According to HSE06, Zr on Si's site near the interface of orthorhombic Hf0.5Zr0.5O2(100) on amorphous SiO2 (1.1 Å into the amorphous SiO2 from interface 1, at a site bonded to 4 O) (remark: one site in one model; one charge is only metastable; this method missed its lab check) has a vertical level above valence band of orthorhombic Hf0.5Zr0.5O2 (charge -1 to 0) of 4.32 eV, a relaxation energy after the vertical transition (charge -1 to 0) of 1.28 eV and a mass-weighted displacement ΔQ between the charge states (0/-1) of 4.4 amu^½ Å.